PBEsol predicts that Pt5NiAg4 (P4/mmm) has a volume per atom of 15.1 Å3/atom.
r2SCAN gives Fe6Al2SnPb3 (Imm2) (at 9 GPa) a volume per atom of 16.8 Å3/atom.
EAM (force field) gives TaMo3 (Immm) (-2% uniaxial strain along [001]) a volume per atom of 16.0 Å3/atom.
PBE+U gives Cs2CuCo3F12 (R-3m) a volume per atom of 15.8 Å3/atom.